Simulation summary

Q: What does HSE06-D3(BJ)//r2SCAN+rVV10 give for the reaction Zr* + 4 F* + 2 CH3SH(g) → Zr vacancy + ZrF2(SCH3)2(g) + 2 HF(g) at a top Zr atom (originally bonded to 6 F; already out on the surface, 6.4 Å from its lattice site) on fluorinated monoclinic ZrO2(-111) surface at a F coverage of 18.0 nm⁻² (on a reconstructed surface, cell area 1.33 nm²) (remark: r2SCAN+rVV10 missed its lab check on which materials etch; the surface has many rebuilt forms, and lower ones may exist; the surface is metastable, as it has a lower form)?
A: The energy change of the overall reaction per etched atom is 4.17 eV.